Computed values

When a (11-20) thin film of ZnSnSbBi (thickness t ≈ 9 Å (ordered-cell indices), P substitution at the outermost Bi sites) is calculated with r²SCAN, the calculated E_gap is 0.27 eV. We ran HSE06 on Sc2Pt8As in P4/mmm and found that its DOS within ~0.4 eV of E_F is 0.302 states/eV per atom.